We ran r2SCAN on Sr₂Ba₃CaN₂Sb₂ [Fmmm, No. 69] and found that its D_calc is 4.996 g/cm^3, its mean nearest-neighbour (NN) spacing is 2.821 Å, its unit-cell edge length a is 10.38 Å, its length of lattice vector b is 10.52 Å, its c-axis lattice parameter is 10.94 Å and its average distance from Ca to its 2 nearest neighbors is 2.442 Å.